Calculated properties

Compound & System & Theory & Remark & net Cu GPC at 100 °C [atoms/nm²] \\
\hline
Cu-on-Cu(111) thermal ALD, [Cu(Me-amd)]2 pulse then H$_2$ pulse & doses: 10 Pa for 2 s then 100 Pa for 10 s, with 5 s purges, Me-amd: N,N'-dimethylacetamidinate & a mean-field microkinetic model on rev-vdW-DF2 (worse than guessing on published processes) & this model missed its lab check; the precursor already loosens a ligand as it lands; the model has no sink for the precursor's carbon, so any that stays limits growth; self-limited growth & 3.2 \\